First-principles data

RPBE gives the (21-31) twin boundary in WC-type TaN (remark: not checked against measurements) a separation energy of 3.10 J/m2.
r²SCAN with HSE06 band edges predicts that a substitutional Ni impurity at the Al site (Ni<sub>Al</sub>) in ordered Ga<sub>0.125</sub>Al<sub>0.875</sub>N [Cm] (ordered alloy, Wyckoff position 2a, coordinated by 4 N at an average distance of 1.90 Å, chemical potentials referenced to the elemental phases) (remark: not checked against measurements) has a defect formation energy at mid-gap of 4.91 eV and a most stable charge state with the Fermi level at midgap of -1 e.
r2SCAN meta-GGA predicts that W at the coincidence interface of Mo(110) with N-terminated wurtzite AlN(000-1) (one solute atom per 0.84 nm², matched at 6:5 surface cells, rotated by 19.5°, AlN strained by 1.4% and -0.6%) (remark: this method missed its lab check; an idealized interface, with no sites tried inside the AlN; includes a transfer of charge that parted faces wouldn't have) has a Rice-Wang ΔW<sub>sep</sub> per solute, solute retained on the cleaved AlN surface (< 0 embrittling) of -1.77 eV and a shift in the work of separation per unit interface area due to segregation, for cleavage leaving the solute on AlN of -0.34 J/m2.
r²SCAN+rVV10 gives the reaction H2O(g) → O(surface) + H2(g) on chlorine-terminated (100) surface of Si<sub>0.5</sub>Ge<sub>0.5</sub> in the 2×1 reconstruction, each dimer atom singly capped, following adsorption of 1.6 oxygen atoms per square nanometer (surface area of 1.23 nm² per cell) (remark: this method missed its lab check on metals; a rebuilt layer, which a real surface needn't reach; one random arrangement of the alloy) a mean differential reaction energy over the range from zero to this coverage of -1.26 eV.
r²SCAN-D4//PBE0-D3(BJ) gives the gas-phase reaction Si5H12 + H2O → Si(SiH3)3(OH) + SiH4 (remark: not checked against measurements; the barrier from the reactants' complex may be much higher) a single-step enthalpy of the transition state relative to separated reactants at 298 K of 164.5 kJ/mol.
HSE06 on r²SCAN geometries gives an O atom (bonded to 1 Ga and 2 Zn at 1.84 to 1.93 Å) (the lower in coupling of 2 such) in In-Ga-Zn oxide (amorphous, 1:1:2 metal atomic ratio) (quenched structure 5, no defects) (remark: such values missed their lab check; a learned potential made the glass) a ¹⁷O C_Q of 4.44 MHz.
harmonic transition-state theory on rev-vdW-DF2 gives the reaction AlH3(N(CH3)3)* → AlH2(N(CH3)3)* + H* on Al-terminated θ-CuAl2(001) (remark: this method missed its lab check on barriers) a log10 of the forward rate constant in s⁻¹ at 200 °C of 7.0, a log10 of the forward rate constant in s⁻¹ at 300 °C of 8.1, a log10 of the forward rate constant in s⁻¹ at 400 °C of 8.9, a log10 of the reverse rate constant in s⁻¹ at 300 °C, per site at unit coverages of 10.0 and a log10 of the probability of reaction per surface impingement from the gas at 300 °C of 0.0.
HSE06 hybrid DFT predicts that the Sc–vacancy complex (Sc<sub>Ga</sub>–V<sub>N</sub>) in wurtzite gallium(III) nitride (net magnetization 0 μB (q = +3), 1 μB (q = +2), metastable geometry for q = +2) (remark: the pair isn't bound at some charges; one vibration describes it poorly; such values missed their lab check) has a Huang–Rhys factor on the q = +3 potential energy surface, starting from the q = +2 structure of 32, an effective vibrational quantum ħΩ at charge +3 along the generalized coordinate Q between charge states +3 and +2 of 27 meV, a Huang–Rhys factor on the q = +2 potential energy surface, starting from the q = +3 structure of 44, an effective vibrational quantum ħΩ at charge +2 along the generalized coordinate Q between charge states +3 and +2 of 22 meV and a full width at half maximum of the emission band at 0 K for electron capture at charge +3 of 0.34 eV.
PBE0-D3(BJ)//ωB97X-D3(BJ) gives dissociative electron capture by gaseous VO<sub>2</sub>Cl to give VOCl + O⁻ (remark: not checked against measurements) an E<sub>th</sub> (thermochemical, 0 K) of 3.68 eV.
optB88-vdW//rev-vdW-DF2 gives the reaction Co(iPr-dad)2(g) + 4 SiH3Cl(g) → CoSi2(s) + 8/3 CH3CCH(g) + 2 SiCl2(g) + 2 CH3CN(g) + C2H4(g) + 2 HCN(g) + 32/3 H2(g) (iPr-dad: 1,4-diisopropyl-1,4-diazabutadiene) (remark: this method missed its lab check, putting depositions too far uphill) an electronic reaction energy ΔE<sub>r</sub> of 13.37 eV, a Gibbs free energy of reaction at 200 °C and 1 bar partial pressure of each gas of 0.86 eV, a Gibbs free energy of reaction at 300 °C and 1 bar partial pressure of each gas of -1.34 eV and a Gibbs free energy of reaction at 400 °C and 1 bar partial pressure of each gas of -3.55 eV.
r²SCAN+rVV10 gives an O atom (in Cl3MoO; bonded to Mo, and to 3 Co of the surface) of the adsorbed product of the step MoOCl4 → MoOCl3* + Cl* on clean Co(0001) (surface coverage 1.19 nm⁻²) (remark: the product may have lower forms) a length of the O–Mo bond of 1.98 Å, a minimum O–Co bond distance to the substrate of 1.96 Å, a d<sub>max</sub>(O–Co_surf) of 2.10 Å and a Δz above the uppermost heavy atom of the adsorbate-free surface of 1.4 Å.
LC-ωPBE-D3(BJ)/SMD//B3LYP-D4 predicts that the Hf-N bond-breaking reaction in wet etching of an oxidized hafnium nitride surface (modeled as the cluster Hf(OH)<sub>3</sub>-NHHf(OH)<sub>3</sub>) by aqueous OH⁻ (3 extra explicit H2O, [etchant] = 1 M, hydrolysis pathway) (remark: this method missed its lab check; the metal has fewer neighbors than in many solids, so may react far more easily than its film; the metal may hold too few waters; ωB97M-V's barriers on metals are below measured ones; forms with a further bridge, which can be much lower, were left out) has a Gibbs energy of activation at 25 °C taken as the largest increase from the reactants or any preceding minimum of 48.1 kJ/mol and a log10 of the reaction rate per bond in 1/s from the Eyring equation at 25 °C with 1 M etchant of 4.4.
B3LYP-D4/C-PCM gives the intermediate in the aqueous cleavage of the Si-C bond of Si(OH)3-CH3 (a cluster model of a low-k organosilicate) by water (3 further explicit waters, in pure water, associative path; at this point: adduct) an interatomic distance r(Si-C) for the bond to the departing group of 1.888 Å.
r²SCAN on r²SCAN+rVV10 geometries gives a C atom (bonded to 2 N, and to 3 Ru of the surface) of intact adsorbed 1,3-dimethylimidazol-2-ylidene on clean Ru(0001) (surface coverage 0.99 nm⁻²) a ground-state q<sub>Bader</sub>(C) of 0.40 e, a Bader atomic charge q(C) in the core-hole final state, hole charge counted of -0.36 e and an increase in the adsorbate's Bader electron population with the core hole (an overestimate of the charge transfer) of 1.01.
ωB97M-V//ωB97X-D3(BJ) gives the gas-phase dissociative ionization e⁻ + Ru(EtCp)(CO)2 → Ru(EtCp)(CO)⁺ + CO + 2 e⁻ (remark: not checked against measurements; far from the other functionals) an E<sub>th</sub> (thermochemical, 0 K) of 8.32 eV.
r2SCAN meta-GGA gives a-InGaZnO<sub>4</sub>:O_i (q = -1, d(O–Ga) = 1.92 Å, d(O–In) = 2.36, 2.36 Å) (remark: a learned potential made the glass) an atoms-in-molecules (AIM) charge on that oxygen atom of -1.07 e.
HSE06-D3(BJ)//r²SCAN+rVV10 gives (benzene)(1,3-cyclohexadiene)ruthenium adsorbed on methylated amorphous SiO2 (a model of SiOCH), with 2.8 Si-CH3 and 1.4 OH per nm² (1.45 nm² cell) (remark: not checked against measurements; one patch of a glass that a learned potential made; the slab may have a lower form) an energy change on adsorption of the intact molecule (negative if bound) of -0.90 eV.
HSE06-D3//r²SCAN+rVV10 gives Br<sub>2</sub> adsorbed on Si(100)-(2×1) with one OH and one H per dimer, all OH on the same side of the row (not dissociated, surface concentration 0.85E14 cm-2) (remark: not checked against measurements; at best metastable, as a reacted form is lower in r2SCAN+rVV10) an adsorption energy (negative if bound) of -0.48 eV.
r²SCAN+rVV10 predicts that wurtzite GaN co-doped with Li (2.08% of cation sites) and Ti (4.17% of cation sites) (unstressed, disorder represented by a single Ga<sub>45</sub>Ti<sub>2</sub>LiN<sub>48</sub> quasirandom cell) has an average Born dynamical charge of Ga transverse to the c axis of 2.66 e, a mean Z*<sub>33</sub> of Ga (3 ∥ c) of 2.79 e, an average Born dynamical charge of Ti transverse to the c axis of 3.35 e, a mean Z*<sub>33</sub> of Ti (3 ∥ c) of 3.77 e, an average Born dynamical charge of Li transverse to the c axis of 0.94 e and a mean Z*<sub>33</sub> of Li (3 ∥ c) of 1.03 e.
r²SCAN+rVV10 predicts that (2,4-dimethylpentadienyl)(ethylcyclopentadienyl)ruthenium adsorbed on a full inhibitor layer of acetic acid (bound by AcOH + NH2* → C2H3O2* + NH3; 4.3 per nm²), less one molecule per cell, on a-Si<sub>3</sub>N<sub>4</sub> slab terminated by NH<sub>2</sub> (4.3 nm⁻²) and NH (4.3 nm⁻²) (A = 1.16 nm² per cell) (remark: one patch of a glass that a learned potential made; the slab has a lower form) has a d<sub>min</sub>(H_molecule–O_inhibitor) of 2.52 Å, a precursor Ru height above the top non-hydrogen atom of the undisturbed layer of 1.2 Å and a net Bader charge of the adsorbed molecule of 0.02 e.
r²SCAN+rVV10 + transition-state theory with a kT/h prefactor predicts that a regular In-O bond near the interface of amorphous Al2O3 on amorphous InGaZnO4 (3.3 Å into the amorphous InGaZnO4 from interface 2, total charge 0, reaction: In-O + HF → In-F + H-O) (remark: one path at one site in one model; more than one step, with one saddle converged; not checked against measurements) has a base-10 logarithm of the reverse rate constant (s⁻¹) including zero-point energy at 125 °C of 3.6 and a base-10 logarithm of the reverse rate constant (s⁻¹) including zero-point energy at 400 °C of 7.6.
optB88-vdW//rev-vdW-DF2 predicts that bond scission in Ni(PF<sub>3</sub>)<sub>4</sub>* to give Ni(PF<sub>3</sub>)<sub>3</sub>* and PF<sub>3</sub>* on the NiSi(111) slab terminated by Ni and Si and precovered with silicon at 13.0 atoms/nm² (in-plane cell area 1.54 nm²) (remark: the same calculation in rev-vdW-DF2 missed its lab check on clean surfaces' barriers; the surface itself rearranges; the search may have missed a lower arrangement of the layer) has a barrier height from the adsorbed reactant to the transition state of 0.69 eV, a reverse reaction barrier with respect to separately adsorbed products of 1.10 eV and an apparent activation energy relative to the gas-phase reactant of -0.08 eV.
rev-vdW-DF2 gives a layer of atomic O on the Ni-terminated δ-Ni2Si(100) surface (axes b < a < c, 5.7 O atoms/nm²) (remark: this method missed its lab check on pure metals; the clean slab may be magnetic; metastable, as a structure with a displaced host atom lies lower) a mean adsorption energy per O atom (O taken from gaseous H2O minus H2, negative if exothermic) of -0.18 eV.
rev-vdW-DF2//r²SCAN+rVV10 predicts that a rearranged form of amorphous Al2O3 with OH, after replacing 1.8 OH per nm² by Br (1.11 nm² cell) (remark: a rebuilt layer, which a real surface needn't reach; one patch of a glass that a learned potential made) has a shift of the vacuum level from the unmodified surface, relative to the potential deep in the slab of 1.36 eV.